1. ZrSi/CdSe (000-1) Schottky contact: r2SCAN with HSE06 band edges (remark: this method failed a lab check: a barrier's change between two contacts on one III–V crystal; this method failed a lab check: a barrier's change between two nitrides or other such compounds on Si or Ge) electron barrier 0.10 eV, hole barrier 1.31 eV
2. film of hexagonal ZnS (0001)A [4H polytype] on hexagonal SrAgP (0001): r2SCAN+rVV10 work of separation 1.65 J/m², shortest distance across 2.36 Å, interface dipole -0.01 eV
3. Os3Ta on amorphous Al2O3: r²SCAN (remark: a learned potential made the glass) work function of the parted electrode 4.328 eV, unrelaxed work of separation 2.579 J/m²
4. film of monoclinic Y2Si2O7 (110) on monoclinic MgV2O6 (001): r2SCAN+rVV10 work of separation 1.36 J/m², shortest distance across 1.82 Å, interface dipole -0.12 eV
5. Yb3Si5/O-terminated diamond (111) Schottky contact: r²SCAN interface energy -4.52 J/m²
6. film of cubic ZrO2 (111) (distorted by relaxation) on hexagonal Ru (0001): r2SCAN+rVV10 (remark: this method missed its lab check) electronic permittivity of the film along the normal 5.19
7. film of orthorhombic Sc2Se3 (001) on cubic TaRuSb (110): r2SCAN+rVV10 work of separation 1.11 J/m², shortest distance across 2.58 Å, interface dipole 0.17 eV
8. Pd3P on 6H-SiC(0001): r²SCAN interface energy 1.09 J/m²
9. film of orthorhombic SrSn (001) on tetragonal Ba2PbO4 (112): r2SCAN+rVV10 (remark: this method failed a lab check: work of separation) work of separation 2.16 J/m²
10. film of hexagonal Zr5Al3C (0001) on hexagonal Be (0001): r2SCAN+rVV10 work of separation 3.34 J/m², shortest distance across 2.40 Å, contact potential -1.21 eV
11. film of cubic Ba3SnO (100) on tetragonal BaTiO3 (110): r2SCAN+rVV10 shortest distance across 2.54 Å, interface dipole -1.00 eV
12. cubic RhSi (100) contact on rhombohedral TeO3 (10-11): r2SCAN+rVV10 with HSE06 band edges (remark: this method failed a lab check: a barrier's change between two metals on one substrate) electron barrier -0.31 eV, hole barrier 3.46 eV
13. Pt2Si on Si(001), with segregated F: r2SCAN with HSE06 band edges (remark: this method failed its lab check) electron barrier 0.65 eV, hole barrier 0.47 eV
14. Mo(110) on Sc2O3(110) (bixbyite structure): r2SCAN+rVV10 with HSE06 band edges electron barrier 1.45 eV
15. Au(001) on MoN(10−11) (δ-MoN structure): r2SCAN+rVV10 work of separation 2.41 J/m², work of adhesion (at most twice the metal's surface energy) 2.41 J/m², contact angle 43 degrees, spacing 2.15 Å
16. (110)-oriented WSi2 contact on (001)-oriented silicon, with arsenic substituted for silicon at the interface, areal density 1.12 × 10¹⁴ cm⁻²: r²SCAN (remark: a nearly equal site gives another shift; the reference site may not be converged; an idealized interface; this method failed its lab check) segregation energy (from the interior of Si) -0.76 eV, segregation energy (from the interior of WSi2) -1.45 eV, partition energy (inside WSi2 less inside Si) 0.69 eV
17. Hf2Ni/InGaP2 (001) Schottky contact: r2SCAN with HSE06 band edges (remark: this method failed its lab check) electron barrier 0.59 eV, hole barrier 1.15 eV
18. In0.5625Ga0.4375As/In0.8125Ga0.1875P on InP(001): HSE06+SOC electron barrier from the first layer into the second 0.383 eV, hole barrier from the first layer into the second 0.384 eV, computed first layer's gap 0.601 eV, computed second layer's gap 1.368 eV
19. YB12/H-terminated diamond (111) Schottky contact: r2SCAN with HSE06 band edges (remark: this method failed its lab check) electron barrier 4.70 eV, hole barrier 0.59 eV
20. Pd (111)/ML GeSe: r2SCAN+rVV10 with HSE06 band edges (remark: this method failed a lab check: a barrier's change between two contacts, against spectra) electron barrier 0.877 eV, hole barrier 0.993 eV
21. TiGe2/CdS (10-10) Schottky contact: r²SCAN interface energy 1.02 J/m²
22. 2D heterostructure Mo0.25W0.75Te2/HfS2: HSE06 with r2SCAN's spin-orbit shift (remark: unreliable, as it has next to no gap) computed lower sheet's gap 2.007 eV, computed upper sheet's gap 1.223 eV
23. film of tetragonal InGaAs2 (100) [zincblende (110)] on tetragonal CdSnAs2 (110): r2SCAN+rVV10 work of separation 1.44 J/m², shortest distance across 2.43 Å, interface dipole 0.13 eV
24. film of cubic C (111) on cubic GeTe (100): r2SCAN+rVV10 shortest distance across 2.08 Å